- single Ni atom adsorbed on the H-passivated Si(100)-2×1 surface with one H per dimer atom, including any reaction with the surface: HSE06+D3(BJ)//r²SCAN+rVV10 (remark: the same calculation in r2SCAN+rVV10 missed its lab check; an atom lies within the surface; it reacts with the surface, and a lower structure may well be missing) Eb = E_slab + E_atom − E_slab+atom 3.35 eV
- single Mo adatom on fluorinated α-Al2O3(0001), with 15.3 bridging F per nm², unreacted with the surface: rev-vdW-DF2 (remark: the same calculation in r2SCAN+rVV10 missed its lab check) Eb = E_slab + E_atom − E_slab+atom 0.14 eV